Sr2MgS3 (P-3m1), neutral Li interstitial, 24-atom cell, from the pure elements; PET-OMat-S (machine-learned potential); formation energy: 1.17 eV
Y4SiAs2Se (I-4m2, No. 119); LDA (remark: doubtful: it includes the strain energy of another functional's geometry); E_form: -1.49 eV atom⁻¹
Fr2LaAgBr6 (Fm-3m, No. 225), S_{Br}, substitution level 1/18; r²SCAN; total spin moment m_s of the cell: 1 μB; maximum local spin moment: 0.314 μB
LiCd2AlSe4 (I-4, No. 82), Ni_{Al}, substitution level 1/5; HSE06; calculated energy gap between occupied and unoccupied states: 1.436 eV; total spin moment m_s of the cell: 3 μB; maximum local spin moment: 1.569 μB